First-principles data

According to r²SCAN+rVV10 on rescaled rev-vdW-DF2 geometries, Ti_Al in CuAl2(001) (θ phase, Al termination, depth 4.7 Å) (remark: the same calculation in rev-vdW-DF2 missed its lab check on pure metals) has a substitutional formation energy E_form (Ti supplied by solid titanium, Al removed to solid aluminum) of -0.41 eV.
At the vdW-DF2 level, AlMeCl2 adsorbed on bare TiN(100) (molecular adsorption, coverage 0.86 nm⁻²) shows a shortest Al_ads–N_surf bond distance of 1.92 Å.
According to scalar-relativistic PBE0, an isolated pair of neutral Mo atoms (lowest electronic state found, relative to the separate atoms) (remark: not checked against measurements) has an interatomic potential energy U(r) at r = 1.3 Å of 33.41 eV, an interatomic potential energy U(r) at r = 1.4 Å of 17.33 eV, an interatomic potential energy U(r) at r = 1.5 Å of 7.834 eV, an interatomic potential energy U(r) at r = 1.6 Å of 2.494 eV, an interatomic potential energy U(r) at r = 1.8 Å of -1.575 eV and an interatomic potential energy U(r) at r = 2 Å of -2.301 eV.
According to optB88-vdW//rev-vdW-DF2, the reaction Ru(C6H6)(tmm)* + O* → Ru(C6H6)* + CH2C(CH2)CH2O* on Ru(0001) (tmm: trimethylenemethane) (remark: this method puts whole depositions too far uphill) has a reaction energy for separately adsorbed reactants and products of -1.51 eV.
According to r2SCAN, an In atom (neighbours O at 2.00, 2.06, 2.07, 2.19 and 2.64 Å; nearest metal Ga at 3.27 Å; 4.62 Å from the defect) at an O vacancy holding two H (charge +1; as H2; the missing O was bonded to 1 In and 2 Ga; nearest metals Ga at 2.1 Å, In at 2.5 Å, Ga at 2.6 Å, Ga at 2.9 Å and Ga at 3.4 Å) in amorphous phase of In-Ga-Zn-O with 1:4:1 cation stoichiometry (remark: a learned potential made the glass; this form is never the stable one in HSE06) has a s-projected atomic spin population (PAW sphere) of 0.003 electrons, a p contribution to the atom's net spin in its projector augmented-wave (PAW) sphere of 0.001 electrons and a spin-up minus spin-down d occupation in the atom's PAW sphere of 0.000 electrons.
According to rev-vdW-DF2, the reaction SiH3OH* → SiH3* + OH* on Si-terminated Mo5Si3(110) (remark: not checked against measurements) has a reaction energy for separately adsorbed reactants and products of -0.32 eV.
At the r2SCAN level, La,F-codoped polar orthorhombic HfO2 (Pca2₁) with La on 3.12% of cation sites and F on 1.56% of anion sites (zero stress, single Hf31LaO63F SQS, homogeneous polarization switching via Pbcm, O ions crossing the cation planes) (remark: the same calculation in r2SCAN+rVV10 missed its lab check; real films switch at far lower fields) shows a forward intrinsic coercive field (maximum-slope estimate from the switching path) of 17.7 MV/cm and a homogeneous-switching coercive field from the path's steepest slope, backward of 17.7 MV/cm.
According to LAK on r²SCAN geometries, an O atom (bonded to 1 In, 1 Ga and 1 Zn at 1.84 to 2.18 Å) in amorphous InGaZnO4 of low density (5.53 g/cm³) (defect-free, quenched sample 5) (remark: such values missed their lab check; a learned potential made the glass; the sign means little, as η is near 1) has an electric quadrupole coupling constant C_Q of the O-17 nucleus of -3.24 MHz.